## Pt3Bi2Se2 [I213], Pd substituting for Pt, 1 in 12
DFT (PBEsol) results
substitution energy: -0.25 eV

## Ni-Pd-Zn compound NiPdZn$_{10}$ [Imm2]
DFT (PBEsol) results
density of states within about 0.4 eV of the Fermi level: 0.283 states/eV per atom
highest zone-centre vibration of the computed cell: 236.5 cm⁻¹
energy of mixing from PdZn5 and NiZn5 in the P-62m structure: 1.468 meV/atom

## YLuO3 [R-3], (0001) surface, 19.8 Å film
DFT (r2SCAN) results
electron affinity: 0.76 eV

## SnSSe [P6$_3$mc], atomically thin sheet, 3 ML
rev-vdW-DF2 results
computed smallest direct gap: 0.748 eV

## Ir2RhPt12 [I4/m]
DFT (PBEsol) results
volume: 14.8 Å³ per atom

## V-Co-Pd compound V$_2$CoPd [P4/mmm], (110) slab, 5.5 Å thick
DFT (r2SCAN) results
work function: 4.45 eV

## ordered In$_{0.25}$Al$_{0.75}$Sb [R3m]
hybrid DFT (HSE06) results
computed smallest direct gap: 1.460 eV

## nickel germanide (Ni$_5$Ge), (100) thin film, thickness of about 11 Å, with substitution of the outermost Ni by Pd
DFT (r2SCAN) results
net magnetic moment: 0.27 μB per atom